{"compound": "Ag5Sn (0 1 0) surface", "space_group": "Cmmm, No. 65", "system": "6.0 Å film", "method": "r²SCAN", "γ_surf [J m⁻²]": 1.09}
{"compound": "Nb4B2SnAs (11-20) surface", "space_group": "P-6m2, No. 187", "system": "6.6 Å film", "method": "HSE06", "remark": "doubtful: it includes the strain energy of another functional's geometry", "γ_surf [J m⁻²]": 2.71}
{"compound": "Ir2PdGa3 (1 0 1) surface", "space_group": "P4/mmm, No. 123", "system": "14.0 Å film", "method": "GGA-PBEsol", "γ_surf [J m⁻²]": 1.91}
{"compound": "MnNi2 (0 0 1) surface", "space_group": "I41/amd, No. 141", "system": "16.2 Å film", "method": "HSEsol", "remark": "doubtful: it includes the strain energy of another functional's geometry", "γ_surf [J m⁻²]": 1.63}
{"compound": "Y3PdCu2 (1 1 0) surface", "space_group": "P4/mmm, No. 123", "system": "9.7 Å film", "method": "PET-OMat-S (machine-learned potential)", "γ_surf [J m⁻²]": 0.85}
{"compound": "Ba3In2Bi4 (0 1 0) surface", "space_group": "C2/m, No. 12", "system": "4.9 Å film", "method": "GGA-PBEsol", "γ_surf [J m⁻²]": 0.52}
{"compound": "TiPt2Al (1 1 0) surface", "space_group": "P4/mmm, No. 123", "system": "4.0 Å film", "method": "HISS+SOC", "remark": "doubtful: it includes the strain energy of another functional's geometry", "γ_surf [J m⁻²]": 2.00}
{"compound": "Sc2CoIn (1 1 0) surface", "space_group": "P4/mmm, No. 123", "system": "4.5 Å film", "method": "GGA-PBEsol", "γ_surf [J m⁻²]": 1.29}
{"compound": "Ti2ZnAl (1 1 0) surface", "space_group": "P4/mmm, No. 123", "system": "9.9 Å film", "method": "HSE06", "remark": "doubtful: it includes the strain energy of another functional's geometry", "γ_surf [J m⁻²]": 1.90}
{"compound": "ZrTi2C3 (1 1 0) surface", "space_group": "I4/mmm, No. 139", "system": "4.4 Å film", "method": "HISS", "remark": "doubtful: it includes the strain energy of another functional's geometry", "γ_surf [J m⁻²]": 1.76}
{"compound": "CaZnSn (10-10) surface", "space_group": "P63mc, No. 186", "system": "16.0 Å film", "method": "PET-OMAD-S (machine-learned potential)", "γ_surf [J m⁻²]": 1.21}
{"compound": "Mn2CoZn (1 1 0) surface", "space_group": "P4mm, No. 99", "system": "6.0 Å film", "method": "HISS", "remark": "doubtful: it includes the strain energy of another functional's geometry", "γ_surf [J m⁻²]": 0.84}
{"compound": "NiZnAs (0 0 1) surface", "space_group": "P4/nmm, No. 129", "system": "5.5 Å film", "method": "GGA-PBEsol", "γ_surf [J m⁻²]": 0.98}
{"compound": "MgTaRuIr (1 1 0) surface", "space_group": "F-43m, No. 216", "system": "11.0 Å film", "method": "r²SCAN", "γ_surf [J m⁻²]": 2.65}
{"compound": "MoIr4Cu3Al4", "space_group": "C2", "system": "(100) surface, 4.1 Å film", "method": "PET-OMat-S (machine-learned potential)", "γ_surf [J m⁻²]": 2.15}
{"compound": "RuB", "space_group": "P63/mmc", "system": "(10-10) surface, 9.8 Å film", "method": "r²SCAN+SOC", "remark": "doubtful: it includes the strain energy of another functional's geometry", "γ_surf [J m⁻²]": 2.19}